Calculated properties

When Al5Ga3Ca2 (space group P-4m2, no. 115) is calculated with DFT-r2SCAN (remark: metallic, and in good metals electrons carry most of the heat), the bulk/shear modulus ratio is 2.25, the longitudinal acoustic velocity is 5.35 km/s, the transverse wave speed c_T is 2.82 km/s, the average sound speed v_avg is 3.16 km/s, the Debye temperature θ_D is 344 K and the minimum lattice thermal conductivity is 0.82 W/(m·K).
When the 121Sb Mössbauer parameters of cubic double perovskite InSr2SbO6 is calculated with DFT-r2SCAN, the Sb Mössbauer shift δ (w.r.t. InSb) is 8.90 mm/s and the antimony nuclear quadrupole coupling e²Qq is 0.00 mm/s.
We ran r2SCAN+rVV10 on LiCuPaTe3 (space group Cmcm) and found that its centre of gravity of the occupied Te 5s states with respect to the top of the valence band is -11.58 eV, its number of 5p electrons per tellurium atom in filled states is 4.4 and its centre of gravity of the occupied Te 5p states with respect to the top of the valence band is -3.18 eV.
We ran DFT-r2SCAN on RhCa3N3 (space group P63/m, no. 176) and found that its bulk resistivity times mean free path along the axis where the product is largest is 90.6 ×10⁻¹⁶ Ω m².
When SnAg2SrSe3S (space group P1, no. 1) is calculated with r2SCAN+rVV10, the m_e* is 0.27 m0.
We ran r2SCAN+rVV10 on UY3Na4Te8 (space group R-3m, no. 166) and found that its distance to the convex hull is 3 meV/atom, its atomization energy per atom is 4.19 eV/atom, its density is 5.32 g/cc and its formation energy per atom including spin-orbit coupling is -1.454 eV/atom.
We ran DFT-r2SCAN on Ga8IrY2 (space group P4/mmm, no. 123) and found that its width of the photon-energy range with hyperbolic dispersion is 0.00 eV and its average interband ε₂ between 800 and 2500 nm is 38.
When MnTl2GeF6 (space group Fm-3m, no. 225) is calculated with DFT-HSE06, the computed minimum vertical gap between the valence and conduction bands is 3.61 eV and the computed E_g (with SOC) is 3.21 eV.